Simulation summary

Task: estimate the PET-OMat-S (machine-learned potential) result for the FeCo3Ga2 (101) surface (P4/mmm, tetragonal) (slab thickness = 5.4 Å).
Answer: surface energy 2.22 J/m²

Q: What does BEEF-vdW give for the V4FeGe3 (101) surface (I4/mcm, tetragonal) (slab thickness = 8.5 Å) (remark: doubtful: it includes the strain energy of another functional's geometry)?
A: The surface energy is 1.71 J/m².

Task: estimate the optB88-vdW result for the B1 gallium nitride (110) surface (slab thickness = 13.4 Å) (remark: doubtful: it includes the strain energy of another functional's geometry).
Answer: surface energy 1.83 J/m²

Task: estimate the HSE06 hybrid DFT result for the Hf2FeCu (110) surface (P4/mmm, tetragonal) (slab thickness = 4.4 Å) (remark: doubtful: it includes the strain energy of another functional's geometry).
Answer: surface energy 1.77 J/m²

Q: What does r²SCAN+D3(BJ)-ATM+SOC give for the CsLiTeCl6 (11-20) surface (P312, trigonal) (slab thickness = 9.9 Å) (remark: doubtful: it includes the strain energy of another functional's geometry)?
A: The surface energy is 0.28 J/m².

Q: What does DFT (PBEsol) give for the PdAg (11-20) surface (P-6m2, hexagonal) (slab thickness = 5.6 Å)?
A: The surface energy is 1.61 J/m².

Q: What does mBEEF give for the InAl3As3Sb (010) surface (Cm, monoclinic) (slab thickness = 10.4 Å) (remark: doubtful: it includes the strain energy of another functional's geometry)?
A: The surface energy is 0.67 J/m².

Task: estimate the BEEF-vdW result for the Ti3SiO (110) surface (Cmcm, orthorhombic) (slab thickness = 11.9 Å) (remark: doubtful: it includes the strain energy of another functional's geometry).
Answer: surface energy 2.10 J/m²